Relaxed structures from a DFT study of Ni on Ga's site at the As core of the perfect 60° dislocation in GaAs (F-43m)

They can include metastable forms and reference structures, such as a clean host or a free molecule. Learned potentials proposed many of the starting structures, and made any amorphous part.

The defect in the dipole's cell (As288Ga287Ni, net moment 1.6 μB), relaxed in r2SCAN:
576
Lattice="18.9511 -19.7375 -0.8986 22.6495 19.7375 0.508 0 0 16.0337" pbc="T T T"
As 24.825 -0.434 -0.226
As 23.016 -3.709 0.012
Ga 18.335 -2.873 -0.005
Ga 25.324 -2.873 0.015
Ga 23.186 -6.174 0.14
As 16.095 -3.744 0.085
As 20.633 -16.86 0.209
Ga 23.014 -16.029 0.203
As 23.192 -13.562 0.234
Ga 25.565 -12.777 0.248
As 25.612 -10.281 0.23
Ga 20.933 -9.454 0.221
As 20.877 -6.992 0.162
As 27.96 -6.927 0.207
Ga 16.269 -6.185 0.222
As 30.336 -3.438 0.19
Ga 16.12 -16.035 0.267
As 16.277 -13.58 0.327
Ga 18.583 -12.74 0.265
As 18.627 -10.283 0.266
Ga 27.962 -9.451 0.271
Ga 30.301 -5.998 0.273
Ga 14.072 -9.476 0.385
As 14.013 -7.053 0.388
Ga 11.643 -3.001 0.408
As 11.135 -0.632 0.373
As 11.787 -10.285 0.512
Ga 32.873 -2.742 0.495
Ga 9.476 -6.361 0.62
As 7.163 -7.046 0.725
As 9.471 -3.981 0.747
As 40.42 -0.436 0.663
As 33.499 -0.319 0.74
Ga 35.909 0.444 0.694
As 36.458 2.868 0.839
Ga 5.167 -2.85 0.875
Ga 1.191 0.442 1.046
Ga 32.139 3.972 1.01
Ga 34.446 7.047 0.961
As 5.698 -0.44 1.066
Ga 8.11 0.383 1.057
As 8.828 2.754 1.105
As 29.903 3.112 1.147
As 32.133 6.36 1.063
Ga 27.563 7.078 1.243
Ga 29.816 10.285 1.164
Ni 11.279 3.391 1.338
As 11.332 5.869 1.256
Ga 13.608 6.888 1.332
As 13.656 9.425 1.277
As 27.523 9.498 1.259
Ga 25.33 13.591 1.34
Ga 25.448 3.743 1.416
As 18.406 6.151 1.411
As 25.315 6.189 1.355
Ga 20.709 6.981 1.406
As 20.669 9.444 1.377
Ga 15.993 10.262 1.35
Ga 22.972 10.282 1.352
As 23.027 12.739 1.38
As 16.061 12.754 1.355
Ga 18.419 13.554 1.397
As 25.501 16.042 1.42
As 14.438 -0.528 1.549
As 16.259 2.841 1.471
As 23.214 2.86 1.509
Ga 18.556 3.684 1.498
As 18.618 16.02 1.459
Ga 20.991 16.864 1.465
Ga 16.671 0.398 1.669
Ga 23.622 0.42 1.735
As 21.365 -0.44 1.753
As 28.275 -0.359 1.774
As 19.518 -3.714 2.022
Ga 21.796 -2.881 1.985
As 26.606 -3.66 2.064
Ga 14.928 -2.909 2.07
Ga 28.95 -2.774 2.123
Ga 30.268 0.904 2.068
Ga 19.531 -16.023 2.222
Ga 22.045 -12.737 2.238
As 22.097 -10.27 2.228
Ga 24.431 -9.459 2.222
As 17.422 -7.009 2.226
As 24.392 -6.98 2.161
Ga 19.702 -6.169 2.157
Ga 26.721 -6.143 2.186
As 17.195 -16.883 2.26
As 19.711 -13.564 2.262
Ga 15.184 -12.727 2.345
As 29.123 -10.338 2.289
Ga 17.487 -9.456 2.275
As 31.476 -6.893 2.308
As 15.202 -10.292 2.375
Ga 12.873 -6.254 2.408
As 12.746 -3.843 2.392
Ga 10.642 -9.515 2.539
Ga 33.851 -6.127 2.454
As 34.012 -3.639 2.506
As 10.616 -7.117 2.597
Ga 36.447 -2.864 2.569
As 36.965 -0.432 2.688
Ga 39.347 0.42 2.677
Ga 6.076 -6.2 2.753
Ga 8.462 -3.074 2.788
Ga 32.57 0.73 2.788
As 6.161 -3.77 2.854
Ga 35.462 3.791 2.862
As 35.541 6.214 2.945
As 2.263 -0.415 3.045
As 33.171 3.086 2.983
As 9.048 -0.709 3.071
Ga 4.641 0.438 3.07
As 5.189 2.861 3.105
Ga 7.648 3.602 3.091
Ga 30.998 7.12 3.09
As 30.967 9.521 3.147
As 12.694 2.749 3.224
Ga 28.763 3.907 3.169
As 7.769 6.099 3.155
As 28.719 6.314 3.23
Ga 10.168 6.853 3.192
As 24.114 9.458 3.349
Ga 12.487 10.308 3.254
Ga 26.394 10.309 3.279
As 26.427 12.745 3.328
Ga 13.156 0.306 3.425
As 26.6 2.914 3.426
Ga 14.991 3.621 3.446
As 14.883 6.113 3.353
As 21.884 6.16 3.415
Ga 17.2 6.962 3.401
Ga 24.162 7.008 3.363
As 17.179 9.442 3.363
Ga 19.505 10.262 3.381
As 19.57 12.729 3.398
Ga 21.898 13.565 3.394
Ga 24.429 16.891 3.439
As 19.772 2.858 3.528
Ga 22.044 3.703 3.498
As 22.094 16.023 3.46
As 17.898 -0.442 3.721
Ga 20.16 0.411 3.717
Ga 27.045 0.497 3.727
As 24.825 -0.434 3.782
As 23.016 -3.709 4.02
Ga 18.335 -2.873 4.003
Ga 25.324 -2.872 4.023
Ga 23.186 -6.174 4.149
As 16.095 -3.747 4.092
As 20.638 -16.86 4.219
Ga 23.021 -16.028 4.211
As 23.194 -13.561 4.242
Ga 25.566 -12.777 4.249
As 25.612 -10.282 4.237
Ga 20.933 -9.454 4.229
As 20.877 -6.991 4.17
As 27.961 -6.93 4.214
Ga 16.27 -6.187 4.229
As 30.336 -3.439 4.198
Ga 16.12 -16.035 4.276
As 16.277 -13.58 4.336
Ga 18.583 -12.74 4.273
As 18.627 -10.283 4.275
Ga 27.962 -9.456 4.273
Ga 30.301 -5.999 4.281
Ga 14.072 -9.475 4.393
As 14.013 -7.053 4.395
Ga 11.648 -2.996 4.415
As 11.145 -0.623 4.371
As 11.787 -10.285 4.52
Ga 32.873 -2.742 4.503
Ga 9.478 -6.355 4.627
As 7.165 -7.043 4.733
As 40.421 -0.436 4.673
As 33.499 -0.319 4.748
Ga 35.909 0.444 4.703
As 9.473 -3.973 4.75
As 36.458 2.868 4.848
Ga 5.172 -2.849 4.882
Ga 32.138 3.972 5.018
Ga 34.446 7.047 4.97
As 5.712 -0.436 5.073
Ga 8.145 0.346 5.06
Ga 1.193 0.442 5.055
As 8.83 2.752 5.12
As 32.133 6.36 5.071
As 29.903 3.112 5.155
Ga 11.399 3.443 5.222
Ga 29.817 10.288 5.173
As 11.321 5.996 5.252
Ga 13.654 6.912 5.329
Ga 27.564 7.079 5.251
As 13.658 9.439 5.283
As 27.525 9.5 5.267
Ga 25.332 13.592 5.348
Ga 25.449 3.744 5.425
As 18.408 6.151 5.419
As 25.316 6.19 5.364
Ga 20.711 6.982 5.414
As 20.669 9.444 5.386
Ga 15.999 10.267 5.357
Ga 22.972 10.282 5.36
As 23.028 12.74 5.389
As 16.063 12.758 5.363
Ga 18.421 13.555 5.405
As 25.505 16.044 5.428
As 16.272 2.834 5.485
As 23.215 2.86 5.518
Ga 18.565 3.685 5.511
As 18.619 16.021 5.467
Ga 20.992 16.864 5.474
As 14.446 -0.534 5.552
Ga 16.678 0.388 5.683
Ga 23.623 0.42 5.744
As 21.366 -0.44 5.762
As 28.275 -0.359 5.783
As 19.518 -3.714 6.03
Ga 21.797 -2.881 5.994
As 26.606 -3.661 6.072
Ga 14.932 -2.913 6.078
Ga 28.95 -2.775 6.131
Ga 30.268 0.904 6.076
Ga 19.534 -16.022 6.23
Ga 22.047 -12.736 6.246
As 22.098 -10.269 6.236
Ga 24.431 -9.459 6.231
As 17.422 -7.009 6.234
As 24.392 -6.981 6.169
Ga 19.702 -6.169 6.165
Ga 26.721 -6.144 6.194
As 17.196 -16.883 6.268
As 19.713 -13.563 6.271
As 29.122 -10.327 6.303
Ga 17.487 -9.456 6.283
As 31.476 -6.892 6.317
Ga 15.183 -12.726 6.353
As 15.202 -10.291 6.382
Ga 12.873 -6.255 6.416
As 12.747 -3.843 6.4
Ga 10.641 -9.514 6.546
Ga 33.852 -6.126 6.462
As 34.012 -3.639 6.515
As 10.615 -7.116 6.604
Ga 36.447 -2.864 6.578
As 36.966 -0.432 6.696
Ga 39.347 0.421 6.685
Ga 6.076 -6.201 6.761
Ga 8.463 -3.083 6.797
Ga 32.569 0.73 6.796
As 6.16 -3.771 6.863
Ga 35.46 3.792 6.87
As 33.17 3.087 6.991
As 35.541 6.214 6.953
As 9.051 -0.718 7.093
As 2.27 -0.413 7.052
Ga 4.653 0.439 7.076
As 5.208 2.864 7.109
Ga 7.668 3.615 7.128
Ga 30.998 7.12 7.098
Ga 28.763 3.907 7.177
As 7.766 6.108 7.166
As 28.719 6.314 7.238
Ga 10.15 6.877 7.237
As 30.966 9.521 7.155
As 12.675 2.707 7.314
Ga 12.49 10.31 7.266
Ga 26.394 10.309 7.287
As 26.427 12.745 7.336
Ga 13.156 0.245 7.44
As 26.601 2.914 7.435
Ga 14.995 3.631 7.439
As 14.881 6.119 7.365
As 21.885 6.16 7.424
Ga 17.205 6.962 7.409
Ga 24.162 7.008 7.372
As 17.179 9.441 7.371
As 24.114 9.458 7.357
Ga 19.506 10.262 7.389
As 19.571 12.729 7.407
Ga 21.899 13.565 7.402
Ga 24.433 16.892 7.446
As 19.775 2.857 7.54
Ga 22.046 3.703 7.508
As 22.097 16.024 7.468
As 17.903 -0.445 7.733
Ga 20.164 0.41 7.727
Ga 27.046 0.496 7.735
As 24.826 -0.435 7.791
As 23.017 -3.71 8.029
Ga 18.337 -2.877 8.013
Ga 25.324 -2.874 8.032
As 16.097 -3.748 8.101
As 20.645 -16.859 8.225
Ga 23.031 -16.028 8.219
As 25.612 -10.28 8.247
Ga 20.933 -9.453 8.238
As 20.877 -6.991 8.178
As 27.961 -6.927 8.224
Ga 16.27 -6.188 8.238
Ga 23.186 -6.175 8.157
As 30.336 -3.439 8.207
Ga 16.118 -16.034 8.283
As 16.277 -13.579 8.343
As 23.195 -13.56 8.251
Ga 25.564 -12.774 8.268
Ga 18.583 -12.739 8.281
As 18.626 -10.282 8.283
Ga 27.96 -9.45 8.289
Ga 30.301 -5.999 8.29
Ga 14.072 -9.476 8.401
As 14.013 -7.053 8.403
Ga 11.645 -3.01 8.427
As 11.139 -0.638 8.395
As 11.787 -10.284 8.528
Ga 32.873 -2.742 8.512
Ga 9.476 -6.361 8.636
As 7.163 -7.045 8.742
As 40.424 -0.436 8.68
Ga 35.908 0.445 8.711
As 9.47 -3.98 8.762
As 33.499 -0.319 8.756
Ga 5.172 -2.85 8.892
As 36.456 2.869 8.855
Ga 32.139 3.972 9.026
Ga 34.446 7.047 8.978
As 5.709 -0.436 9.086
Ga 8.14 0.336 9.079
Ga 1.197 0.443 9.062
As 32.132 6.36 9.079
As 8.825 2.746 9.152
As 29.903 3.112 9.164
Ga 29.816 10.285 9.181
Ga 11.368 3.445 9.291
As 11.319 5.997 9.272
Ga 13.655 6.914 9.348
Ga 27.564 7.078 9.26
As 13.658 9.439 9.295
As 27.524 9.498 9.275
Ga 25.45 3.743 9.434
As 18.406 6.151 9.429
As 25.316 6.189 9.372
Ga 20.711 6.981 9.423
As 20.669 9.444 9.394
Ga 16 10.266 9.367
Ga 22.972 10.282 9.369
As 23.028 12.739 9.397
As 16.063 12.757 9.372
Ga 18.421 13.555 9.414
Ga 25.332 13.592 9.356
As 25.504 16.043 9.436
As 16.256 2.835 9.49
As 23.216 2.859 9.527
Ga 18.557 3.685 9.516
As 18.619 16.021 9.475
Ga 20.994 16.864 9.482
As 14.446 -0.536 9.571
Ga 16.678 0.389 9.689
As 21.367 -0.441 9.772
As 28.275 -0.36 9.791
Ga 23.624 0.419 9.753
As 19.519 -3.715 10.04
Ga 21.797 -2.882 10.003
As 26.606 -3.661 10.081
Ga 14.932 -2.919 10.088
Ga 28.95 -2.775 10.14
Ga 30.268 0.904 10.085
Ga 19.53 -16.022 10.233
As 22.097 -10.269 10.244
Ga 24.431 -9.458 10.242
As 17.422 -7.008 10.244
As 24.392 -6.98 10.178
Ga 19.703 -6.17 10.175
Ga 26.721 -6.144 10.205
As 17.194 -16.883 10.273
As 19.712 -13.563 10.278
Ga 22.046 -12.735 10.256
As 29.122 -10.328 10.315
Ga 17.487 -9.455 10.292
As 31.476 -6.892 10.326
Ga 15.183 -12.726 10.361
As 15.202 -10.292 10.391
Ga 12.873 -6.259 10.425
As 12.747 -3.848 10.412
Ga 33.852 -6.126 10.472
As 34.012 -3.639 10.523
Ga 10.641 -9.516 10.556
As 10.614 -7.118 10.614
Ga 36.447 -2.864 10.585
As 36.965 -0.432 10.703
Ga 39.347 0.421 10.691
Ga 6.075 -6.202 10.77
Ga 8.461 -3.086 10.808
Ga 32.569 0.73 10.805
As 6.159 -3.773 10.873
Ga 35.461 3.792 10.878
As 33.171 3.087 10.999
As 35.541 6.214 10.961
As 9.044 -0.721 11.111
As 2.269 -0.414 11.06
Ga 4.65 0.439 11.09
As 5.205 2.864 11.122
Ga 30.998 7.119 11.107
Ga 7.664 3.614 11.163
Ga 28.763 3.907 11.186
As 7.765 6.107 11.181
As 28.719 6.314 11.247
As 30.966 9.52 11.163
Ga 10.149 6.876 11.265
Ga 12.49 10.31 11.28
Ga 26.394 10.309 11.296
As 26.426 12.744 11.345
As 12.67 2.708 11.355
As 26.601 2.914 11.444
As 14.879 6.119 11.38
As 21.884 6.16 11.432
Ga 17.204 6.962 11.42
Ga 24.162 7.008 11.38
As 17.179 9.441 11.381
As 24.113 9.457 11.366
Ga 19.506 10.262 11.399
As 19.571 12.729 11.416
Ga 21.899 13.565 11.411
Ga 13.157 0.247 11.461
As 19.768 2.858 11.546
Ga 14.991 3.631 11.455
Ga 22.042 3.703 11.515
As 22.096 16.024 11.477
Ga 24.432 16.892 11.456
As 17.9 -0.443 11.741
Ga 20.161 0.411 11.734
Ga 27.046 0.496 11.744
As 24.826 -0.435 11.8
As 23.017 -3.71 12.037
Ga 18.336 -2.876 12.021
Ga 25.324 -2.873 12.041
As 16.094 -3.744 12.114
As 20.632 -16.86 12.229
Ga 23.01 -16.026 12.223
Ga 20.933 -9.454 12.247
As 20.877 -6.992 12.187
As 27.961 -6.93 12.234
Ga 16.269 -6.185 12.248
Ga 23.186 -6.175 12.166
As 30.336 -3.44 12.216
Ga 16.12 -16.035 12.291
As 23.193 -13.56 12.259
Ga 25.565 -12.774 12.285
Ga 18.583 -12.74 12.289
As 18.626 -10.283 12.292
As 25.612 -10.28 12.257
Ga 27.962 -9.456 12.306
Ga 30.301 -6 12.3
As 16.277 -13.58 12.352
Ga 14.072 -9.476 12.41
As 14.013 -7.054 12.413
Ga 11.643 -3.011 12.436
As 11.137 -0.64 12.406
As 11.787 -10.285 12.537
Ga 32.873 -2.742 12.52
Ga 9.476 -6.362 12.646
As 40.42 -0.436 12.687
Ga 35.909 0.444 12.719
As 7.163 -7.046 12.75
As 9.468 -3.981 12.773
As 33.499 -0.319 12.765
Ga 5.171 -2.85 12.902
As 36.458 2.869 12.863
Ga 32.139 3.972 13.035
Ga 34.446 7.047 12.987
As 5.709 -0.437 13.097
Ga 8.139 0.346 13.097
Ga 1.19 0.442 13.068
As 32.133 6.36 13.088
As 8.822 2.75 13.18
As 29.903 3.112 13.173
Ga 29.816 10.285 13.19
As 11.317 5.991 13.293
Ga 27.563 7.078 13.268
As 13.657 9.438 13.306
As 27.523 9.498 13.284
Ga 11.392 3.435 13.37
Ga 25.449 3.743 13.441
As 18.405 6.152 13.438
As 25.315 6.189 13.381
Ga 13.65 6.911 13.366
Ga 20.709 6.981 13.431
As 20.669 9.444 13.403
Ga 15.998 10.266 13.377
Ga 22.972 10.282 13.377
As 23.027 12.739 13.406
As 16.062 12.757 13.381
Ga 18.421 13.555 13.422
Ga 25.331 13.592 13.365
As 25.504 16.043 13.446
As 16.253 2.839 13.504
As 23.215 2.859 13.534
Ga 18.553 3.686 13.525
As 18.618 16.021 13.483
Ga 20.992 16.864 13.49
As 14.437 -0.522 13.593
Ga 16.674 0.394 13.696
As 21.366 -0.44 13.779
As 28.275 -0.359 13.8
Ga 23.623 0.42 13.761
As 19.519 -3.715 14.048
Ga 21.797 -2.881 14.011
As 26.606 -3.66 14.089
Ga 14.926 -2.907 14.099
Ga 28.95 -2.774 14.148
Ga 30.269 0.904 14.094
Ga 19.531 -16.023 14.244
As 24.392 -6.98 14.186
Ga 19.702 -6.17 14.183
Ga 26.721 -6.143 14.213
As 17.194 -16.883 14.283
As 19.711 -13.564 14.287
Ga 22.045 -12.737 14.265
As 22.097 -10.27 14.253
As 29.123 -10.342 14.327
Ga 17.487 -9.456 14.301
Ga 24.431 -9.459 14.251
As 17.422 -7.009 14.252
As 31.475 -6.894 14.335
Ga 15.184 -12.727 14.37
As 15.202 -10.292 14.4
Ga 12.873 -6.258 14.434
As 12.747 -3.847 14.421
Ga 33.851 -6.127 14.481
As 34.012 -3.64 14.532
Ga 10.642 -9.516 14.564
As 10.615 -7.118 14.623
Ga 36.447 -2.864 14.594
As 36.965 -0.432 14.712
Ga 39.347 0.42 14.701
Ga 6.074 -6.203 14.778
Ga 8.459 -3.083 14.819
Ga 32.57 0.73 14.813
As 6.158 -3.774 14.882
Ga 35.462 3.791 14.887
As 33.171 3.087 15.008
As 35.541 6.214 14.97
As 9.035 -0.718 15.128
As 2.26 -0.415 15.067
Ga 4.636 0.437 15.096
As 5.172 2.862 15.12
Ga 30.998 7.119 15.115
Ga 7.618 3.602 15.18
Ga 28.763 3.907 15.194
As 7.767 6.098 15.188
As 30.966 9.52 15.172
As 28.719 6.314 15.255
Ga 10.167 6.848 15.31
Ga 12.485 10.306 15.292
Ga 26.394 10.308 15.304
As 14.879 6.117 15.392
As 21.884 6.16 15.441
Ga 17.198 6.961 15.428
Ga 24.161 7.008 15.389
As 17.179 9.441 15.39
As 24.113 9.457 15.374
Ga 19.505 10.262 15.407
As 19.57 12.729 15.424
As 26.426 12.744 15.353
Ga 21.898 13.565 15.419
Ga 13.143 0.316 15.469
As 12.63 2.763 15.479
As 26.6 2.914 15.452
Ga 14.955 3.623 15.46
Ga 22.043 3.703 15.522
As 22.094 16.023 15.485
Ga 24.428 16.891 15.464
As 19.77 2.858 15.552
As 17.899 -0.441 15.748
Ga 20.16 0.412 15.742
Ga 27.046 0.497 15.752
